Calculated properties

According to HISS, oxygen interstitial near the interface between orthorhombic HfO2(100) and amorphous SiO2 (4.8 Å inside a-SiO2 from interface 1, Si coordination number 2 (q = 0) and 2 (q = -2)) (remark: one site in one model; the defect moves or rebonds away from this site; its depth differs with its charge; the same calculation in HSE06 missed its lab check) has a thermodynamic transition level (0/-2) with respect to the valence band maximum of orthorhombic HfO2 of 3.54 eV.